DFT results

r2SCAN+D3(BJ) gives Al2GaSe4Te2Tl3 (space group Cm, #8) an alloy formation enthalpy from the Cm parent compounds Tl3Ga3Se4Te2 and Tl3Al3Se4Te2 of -19.26 meV atom⁻¹.

PBEsol0 gives AlGa2Se4Te2Tl3 (space group Cm, #8) (remark: doubtful: it includes the strain energy of another functional's geometry) an alloy formation enthalpy from the Cm parent compounds Tl3Ga3Se4Te2 and Tl3Al3Se4Te2 of 3.145 meV atom⁻¹.